Simulation summary

Formula	Symmetry	System	Functional	Result
vacancy-ordered double perovskite cesium hexachlorostannate(IV)	-	(001) plane strained biaxially by +2%, remaining dimensions unchanged	GGA-PBE	mean distance to the nearest neighbour 2.782 Å; shortest distance from Cs to its first shell of neighbours 3.842 Å; longest distance from Cs to its first shell of neighbours 3.877 Å
Tl2Zn3N2Te	P6/mmm	constrained to the Cs2Zn3N2Te lattice	DFT-LDA	mean distance to the nearest neighbour 2.399 Å; mean distance from the Tl site to its 14 nearest neighbours 3.620 Å
Sn3SiC2	P3m1	constrained to the Ge3SiC2 lattice	rev-vdW-DF2	mean distance to the nearest neighbour 2.084 Å; mean distance from the Sn site to its first shell of neighbours 2.155 Å
Bi3SbSeTe5	Cm	(100) plane strained biaxially by +2%, remaining dimensions unchanged	PBE+D3(BJ)	mean distance to the nearest neighbour 3.040 Å; shortest distance from Se to its first shell of neighbours 2.870 Å; longest distance from Se to its first shell of neighbours 2.931 Å
CuAlSSe	Cc	constrained to the CuGaSSe lattice	GGA-PBEsol	mean distance to the nearest neighbour 2.316 Å; mean distance from the Al site to its 4 nearest neighbours 2.353 Å
Cs2AgScF6	Fm-3m	constrained to the Cs2AgGaF6 lattice	GGA-PBEsol	mean distance to the nearest neighbour 2.260 Å; mean distance from the Sc site to its 6 nearest neighbours 2.004 Å
CsRbCl8	Pc	(100) plane strained biaxially by +1.5%, remaining dimensions unchanged	GGA-PBE	mean distance to the nearest neighbour 2.492 Å; longest distance from Cs to its first shell of neighbours 4.442 Å
PdSe2	P-3m1	on the lattice of PdTe2	rev-vdW-DF2	mean distance to the nearest neighbour 2.626 Å; mean distance from the Se site to its 3 nearest neighbours 2.626 Å
Ga3AlAs4	P3m1	(0001) plane strained biaxially by +1.5%, remaining dimensions unchanged	GGA-PBEsol	mean distance to the nearest neighbour 2.485 Å; shortest distance from Al to its first shell of neighbours 2.482 Å; longest distance from Al to its first shell of neighbours 2.486 Å
2H-SiC	P63mc	-3% uniaxial strain along [1-100], other dimensions held	GGA-PBE	mean distance to the nearest neighbour 1.861 Å; shortest distance from Si to its first shell of neighbours 1.861 Å; longest distance from Si to its first shell of neighbours 1.898 Å
VMoSSe3	P3m1	constrained to the TaMoSSe3 lattice	PBE+D3(BJ)	mean distance to the nearest neighbour 2.480 Å; mean distance from the V site to its 6 nearest neighbours 2.492 Å
CsPbBr2I	P4/mmm	(100) plane strained biaxially by +1.6%, remaining dimensions unchanged	GGA-PBEsol	mean distance to the nearest neighbour 3.250 Å; shortest distance from Pb to its first shell of neighbours 2.940 Å; longest distance from Pb to its first shell of neighbours 3.192 Å
Sb2S3 (antimony(III) sulfide)	-	freestanding sheet, -1% in-plane biaxial strain	GGA-PBEsol	mean distance to the nearest neighbour 2.687 Å; height between the outermost atoms 6.534 Å; shortest distance from Sb to its first shell of neighbours 2.645 Å; longest distance from Sb to its first shell of neighbours 2.855 Å
CoNi4Si10	R-3m	(0001) plane strained biaxially by +2.4%, remaining dimensions unchanged	DFT-LDA	mean distance to the nearest neighbour 2.318 Å; shortest distance from Ni to its first shell of neighbours 2.315 Å; longest distance from Ni to its first shell of neighbours 2.374 Å
Au4N3Br2Cl	C2	+3% uniaxial strain along [100], other dimensions held	r²SCAN	mean distance to the nearest neighbour 2.162 Å; shortest distance from N to its first shell of neighbours 2.002 Å; longest distance from N to its first shell of neighbours 2.080 Å
farringtonite Mg3P2O8	P21/c	+1.5% shear strain between [100] and [010]	GGA-PBE	mean distance to the nearest neighbour 1.655 Å; shortest distance from O to its first shell of neighbours 1.542 Å; longest distance from O to its first shell of neighbours 1.565 Å
MgZnAl4O8	F-43m	+2.25% biaxial strain in the (001) plane, other dimensions held	GGA-PBE	mean distance to the nearest neighbour 1.952 Å; shortest distance from O to its first shell of neighbours 1.941 Å; longest distance from O to its first shell of neighbours 2.008 Å
CsCl-type CaTl	Pm-3m	+2.25% shear strain between [001] and [110]	GGA-PBE	mean distance to the nearest neighbour 3.345 Å; shortest distance from Ca to its first shell of neighbours 3.345 Å; longest distance from Ca to its first shell of neighbours 3.417 Å
Ni2Si (dinickel silicide)	I4/mmm	constrained to the Pt2Si lattice	GGA-PBE	mean distance to the nearest neighbour 2.490 Å; mean distance from the Ni site to its 10 nearest neighbours 2.721 Å
ScTaO4 (scandium tantalate)	I-4m2	constrained to the YTaO4 lattice	GGA-PBE	mean distance to the nearest neighbour 2.056 Å; mean distance from the Sc site to its 4 nearest neighbours 2.144 Å
SbBP2	P-3m1	constrained to the AlBP2 lattice	PBE+D3(BJ)	mean distance to the nearest neighbour 2.070 Å; mean distance from the Sb site to its first shell of neighbours 2.188 Å
Mo2ReS3Se3	-	freestanding sheet, -1.5% in-plane biaxial strain	r²SCAN	mean distance to the nearest neighbour 2.421 Å; height between the outermost atoms 3.381 Å; shortest distance from Se to its first shell of neighbours 2.513 Å; longest distance from Se to its first shell of neighbours 2.539 Å
Ga5AlN6	R3	-2.4% biaxial strain in the (0001) plane, other dimensions held	r²SCAN	mean distance to the nearest neighbour 1.891 Å; shortest distance from Al to its first shell of neighbours 1.857 Å; longest distance from Al to its first shell of neighbours 1.878 Å
Sc3Co2Ge3	Cmcm	(001) plane strained biaxially by +2%, remaining dimensions unchanged	r²SCAN	mean distance to the nearest neighbour 2.536 Å; shortest distance from Ge to its first shell of neighbours 2.332 Å; longest distance from Ge to its first shell of neighbours 2.462 Å